Task: estimate the RPBE on r2SCAN+rVV10 geometries result for a wurtzite-phase Al0.67Sc0.33N(0001) layer between two platinum (111) contacts held at the same potential (8 cation planes thick, ordered alloy with zigzag chains of the rarer cation, fcc Pt strained to fit the film, abrupt single-domain model, with 1/3 N removed for each outermost cation at its top interface) (remark: not checked against measurements; a band edge may be pinned at the Fermi level).
Answer: difference in electron barrier height averaged over both contacts (upward minus downward polarisation) -0.90 eV

Task: estimate the LDA on r2SCAN+rVV10 geometries result for a wurtzite-phase Al0.67Sc0.33N(0001) layer between two aluminum (111) contacts held at the same potential (8 cation planes thick, ordered alloy with zigzag chains of the rarer cation, fcc Al strained to fit the film, abrupt single-domain model, with 1 N added for each outermost cation at its top interface) (remark: not checked against measurements; an electrode reconstructed; a band edge is near the Fermi level in r2SCAN+rVV10, so carriers may spill into the film).
Answer: difference in electron barrier height averaged over both contacts (upward minus downward polarisation) -0.75 eV

Task: estimate the RPBE on r2SCAN+rVV10 geometries result for a short-circuited TiN(111)/Al0.67Sc0.33N(0001)/TiN(111) capacitor with a wurtzite film and Ti-terminated electrodes (8 cation planes thick, ordered alloy with zigzag chains of the rarer cation, rock-salt TiN strained to fit the film, single domain, with 1/3 N added for each outermost cation at its top interface) (remark: not checked against measurements; the electrode is strained by up to 5.6%; an interface reacted; carriers spilled into the film in r2SCAN+rVV10, so barriers and fields reflect a pinned band edge, not the interface).
Answer: difference in electron barrier height averaged over both contacts (upward minus downward polarisation) 0.37 eV

Q: What does RPBE on r2SCAN+rVV10 geometries give for a ferroelectric o-phase (Pca21) Hf0.5Zr0.5O2 (001) layer between two grounded Mo (110) contacts (8 cation planes thick, ordered alloy, bcc Mo strained to fit the film, abrupt single-domain model, polarization counted from cubic fluorite, with Al in place of all the outermost cations and 1/2 O removed for each outermost cation at its top interface) (remark: not checked against measurements)?
A: The difference in electron barrier height averaged over both contacts (upward minus downward polarisation) is -0.78 eV and the excess energy of the P↑ state over the P↓ state is -0.31 J/m2.